A neutral Rh vacancy in SrRhGe2Si [I4mm] (45-atom cell, from the pure elements) was studied in HSE (remark: doubtful: it includes the strain energy of another functional's geometry), where its formation energy equals 2.82 eV.
Within BEEF-vdW, V_Ge^× (site 4 of 11) in ordered Sn0.0625Ge0.9375 [Amm2] (32-atom cell, Sn-rich) (remark: doubtful: it includes the strain energy of another functional's geometry) is found to have a formation energy of 1.73 eV.
A neutral Sn vacancy in YRh2Sn [P63/mmc] (32-atom cell, from the pure elements) was studied in r²SCAN, where its formation energy equals 3.63 eV.
V_P^× (site 3 of 3) in Ga7P3As2Sb2 [Cm] (42-atom cell, from the pure elements) was studied in HSE (remark: doubtful: it includes the strain energy of another functional's geometry), where its formation energy equals 3.89 eV.
V_Sr^× in Pd3CaSr2Sb4 [P-4m2] (30-atom cell, from the pure elements) was studied in r²SCAN+SOC (remark: doubtful: it includes the strain energy of another functional's geometry), where its formation energy equals 3.47 eV.
Within HSE, V_Na^× (site 1 of 2) in GaNa3I4 [I4/mmm] (32-atom cell, from the pure elements) (remark: doubtful: it includes the strain energy of another functional's geometry) is found to have a formation energy of 2.86 eV.
A neutral Pd-on-P antisite in BaPd4BiP2 [P4/mmm] (32-atom cell, from the pure elements) was studied in GGA-PBEsol (remark: doubtful), where its formation energy equals 0.75 eV.
Within r²SCAN+D4+SOC, a neutral Sr vacancy (5-fold site) in Sr2HgP2 [Cmc21] (30-atom cell, from the pure elements) (remark: doubtful: it includes the strain energy of another functional's geometry) is found to have a formation energy of 4.87 eV.
A neutral Mo-on-W antisite in TiTaWMo [F-43m] (32-atom cell, from the pure elements) was studied in DFT-LDA (remark: doubtful: it includes the strain energy of another functional's geometry), where its formation energy equals -0.19 eV.
Within HSE, V_Al^× (site 5 of 5) in Al9NiMo2 [P1] (36-atom cell, from the pure elements) (remark: doubtful: it includes the strain energy of another functional's geometry) is found to have a formation energy of 2.30 eV.
Within MACE-MPA-0 (machine-learned potential), a neutral Te vacancy (site 5 of 6) in HgZnTe2 [P1] (24-atom cell, from the pure elements) is found to have a formation energy of 1.06 eV.
Rh_Hf^× in SnNiRhHf [F-43m] (32-atom cell, from the pure elements) was studied in LAK (remark: doubtful: it includes the strain energy of another functional's geometry), where its formation energy equals 1.54 eV.
V_Al^× (site 3 of 3) in Al3In4P5Sb2 [Cm] (42-atom cell, from the pure elements) was studied in HSE (remark: doubtful: it includes the strain energy of another functional's geometry), where its formation energy equals 3.70 eV.
A neutral Cd vacancy in MgCdZn2O4 [Cmmm] (32-atom cell, from the pure elements) was studied in r²SCAN, where its formation energy equals 4.38 eV.
V_Ti^× (site 2 of 2) in Ir2Nb3Ti3 [Pmm2] (32-atom cell, from the pure elements) was studied in r²SCAN+D3(BJ), where its formation energy equals 3.27 eV.
Ti_W^× (next to 4 Ti and 4 W) in W5Ti3 [C2/m] (24-atom cell, W-rich) was studied in r²SCAN, where its formation energy equals 0.28 eV.